Hf12CoAgBi4 in P-62m by MS2 (remark: doubtful: it includes the strain energy of another functional's geometry) => energy of mixing from Hf6CoBi2 and Hf6AgBi2 in the P-62m structure -31.45 meV/atom